Computed values

InSSe2Y in Cm, #8 | HSE06+D3 | mixing energy relative to YInSe3 and YInS3 in the P3m1 structure: 18.13 meV per atom